{"compound": "Cr1 O6 W1", "space_group": "P2_1/m", "system": "biaxial ε∥ = +1%, (001) plane", "method": "rev-vdW-DF2", "harmonic average of the effective mass of holes over crystal directions [m₀]": 1.785, "strain energy [meV per atom]": 1.315, "avg. in-plane stress (+ = tension) [GPa]": 1.797}
{"compound": "C1 Ge1 Rb4 S2 Si2", "space_group": "Cm", "method": "GGA-PBE", "remark": "doubtful", "harmonic average of the effective mass of holes over crystal directions [m₀]": 1.884}
{"compound": "Cl6 Rb2 W1 Zr1", "space_group": "P-3m1", "method": "GGA-PBEsol", "harmonic average of the effective mass of holes over crystal directions [m₀]": 0.306}
{"compound": "pyrochlore La2Zr2O7", "system": "uniaxial [001] strain of -0.8%", "method": "GGA-PBEsol", "harmonic average of the effective mass of holes over crystal directions [m₀]": 0.818, "strain energy [meV per atom]": 0.660, "uniaxial tensile stress (negative in compression) [GPa]": -1.702}
{"compound": "ordered CuMgAs0.25P0.75", "space_group": "P-43m", "method": "GGA-PBEsol", "harmonic average of the effective mass of holes over crystal directions [m₀]": 0.154}
{"compound": "Ge3Si3N8", "space_group": "Pm", "method": "r²SCAN", "harmonic average of the effective mass of holes over crystal directions [m₀]": 1.311}
{"compound": "Ag1 Cr1 O2", "space_group": "C2/m", "system": "biaxial ε∥ = -1%, (100) plane", "method": "GGA-PBEsol", "remark": "doubtful", "harmonic average of the effective mass of holes over crystal directions [m₀]": 0.922}
{"compound": "smithsonite (ZnCO3)", "system": "biaxial ε∥ = -0.8%, (0001) plane", "method": "GGA-PBEsol", "harmonic average of the effective mass of holes over crystal directions [m₀]": 1.622, "strain energy [meV per atom]": 1.096, "avg. in-plane stress (+ = tension) [GPa]": -2.357}
{"compound": "Al1 Ga2 N6 Sc3", "space_group": "Cm", "system": "external pressure of 12 GPa", "method": "GGA-PBE", "harmonic average of the effective mass of holes over crystal directions [m₀]": 0.570}
{"compound": "Bi2 O6 Pb1 Zn1", "space_group": "R3", "method": "GGA-PBEsol", "harmonic average of the effective mass of holes over crystal directions [m₀]": 2.622}
{"compound": "ordered In0.8Al0.2P", "space_group": "Cm", "system": "uniaxial [010] strain of -0.75%", "method": "GGA-PBEsol", "harmonic average of the effective mass of holes over crystal directions [m₀]": 0.176, "strain energy [meV per atom]": 0.414, "uniaxial tensile stress (negative in compression) [GPa]": -0.711}
{"compound": "α-PbF2", "system": "+1% (010) biaxial strain, out-of-plane dimension fixed", "method": "GGA-PBEsol", "remark": "doubtful", "harmonic average of the effective mass of holes over crystal directions [m₀]": 1.693}
{"compound": "3C-GeC", "system": "biaxial ε∥ = -1.5%, (110) plane", "method": "WC", "harmonic average of the effective mass of holes over crystal directions [m₀]": 0.346, "strain energy [meV per atom]": 7.298, "avg. in-plane stress (+ = tension) [GPa]": -6.681}
{"compound": "Ge1 O2", "space_group": "C222_1", "system": "biaxial ε∥ = +1%, (001) plane", "method": "GGA-PBE", "remark": "doubtful", "harmonic average of the effective mass of holes over crystal directions [m₀]": 3.729}
{"compound": "Ga3PAs2", "space_group": "Pmm2", "method": "GLLB-SC", "harmonic average of the effective mass of holes over crystal directions [m₀]": 0.161}
{"compound": "Hf1 S1 Se1", "space_group": "C2/m", "system": "strained +1.5% in shear between [010] and [001]", "method": "PBE+D3(BJ)", "harmonic average of the effective mass of holes over crystal directions [m₀]": 0.269, "strain energy [meV per atom]": 0.862, "shearing stress [GPa]": 0.800}
{"compound": "Mo3WTe8", "space_group": "Imm2", "method": "r2SCAN+rVV10", "remark": "doubtful", "harmonic average of the effective mass of holes over crystal directions [m₀]": 1.359}
{"compound": "N3 Sc2 Y1", "space_group": "P-3m1", "method": "SCAN", "harmonic average of the effective mass of holes over crystal directions [m₀]": 0.359}
{"compound": "Cu2TaNbO6", "space_group": "R3", "system": "at 6 GPa", "method": "GGA-PBEsol", "harmonic average of the effective mass of holes over crystal directions [m₀]": 2.075}
{"compound": "ordered MoS0.5Se1.5", "space_group": "Imm2", "system": "biaxial ε∥ = -1%, (010) plane", "method": "r2SCAN+D3(BJ)", "harmonic average of the effective mass of holes over crystal directions [m₀]": 0.923}
{"compound": "ordered Si0.5Ge0.5", "space_group": "P3m1", "system": "+2% (10-10) biaxial strain, out-of-plane dimension fixed", "method": "GFN1-xTB (tight binding)", "remark": "doubtful: the gap is so narrow that the bands may be inverted", "harmonic average of the effective mass of holes over crystal directions [m₀]": 0.138}
{"compound": "Ge1 O6 Pb1 Ti2", "space_group": "P4mm", "method": "r²SCAN", "harmonic average of the effective mass of holes over crystal directions [m₀]": 0.605}
{"compound": "Bi5 Sb3 Se12", "space_group": "Pm", "system": "strained +1.8% in shear between [100] and [010]", "method": "PBE+D3(BJ)", "harmonic average of the effective mass of holes over crystal directions [m₀]": 2.447, "strain energy [meV per atom]": 0.754, "shearing stress [GPa]": 0.498}
{"compound": "Bi1 Na1 S2", "space_group": "I4_1/amd", "system": "biaxial ε∥ = -1%, (001) plane", "method": "GGA-PBEsol", "harmonic average of the effective mass of holes over crystal directions [m₀]": 0.114, "strain energy [meV per atom]": 2.622, "avg. in-plane stress (+ = tension) [GPa]": -1.744}
{"compound": "ordered Mg0.25Cd0.5Zn0.25S", "space_group": "Cm", "system": "same cell size and shape as MgCd2ZnSe4", "method": "vdW-DF-C09", "harmonic average of the effective mass of holes over crystal directions [m₀]": 0.376}
{"compound": "Bi1 F6 K1 Na2", "space_group": "Fm-3m", "method": "PW91", "harmonic average of the effective mass of holes over crystal directions [m₀]": 1.755}
{"compound": "ordered Ba0.5Ca0.5TiO3", "space_group": "P4/mmm", "system": "uniaxial [110] strain of -1.6%", "method": "r²SCAN", "remark": "doubtful", "harmonic average of the effective mass of holes over crystal directions [m₀]": 1.252}
{"compound": "O5 Si1 Zn3", "space_group": "P4/nmm", "system": "biaxial ε∥ = -0.5%, (001) plane", "method": "LDA", "remark": "doubtful", "harmonic average of the effective mass of holes over crystal directions [m₀]": 1.407}
{"compound": "MgGe3Zn2O6", "space_group": "P3m1", "system": "on the lattice of MgSn3Zn2O6", "method": "rVV10", "remark": "doubtful", "harmonic average of the effective mass of holes over crystal directions [m₀]": 1.808}
{"compound": "CaCdAsI", "space_group": "Pmm2", "system": "on the lattice of CaMgAsI", "method": "TASK", "remark": "doubtful", "harmonic average of the effective mass of holes over crystal directions [m₀]": 1.823}
{"compound": "GeBiSb3Te7", "space_group": "P3m1", "method": "r2SCAN+rVV10", "harmonic average of the effective mass of holes over crystal directions [m₀]": 0.058}
{"compound": "GeSi2O6", "space_group": "C2", "system": "+0.5% biaxial strain in the (001) plane", "method": "GGA-PBEsol", "remark": "doubtful", "harmonic average of the effective mass of holes over crystal directions [m₀]": 3.321}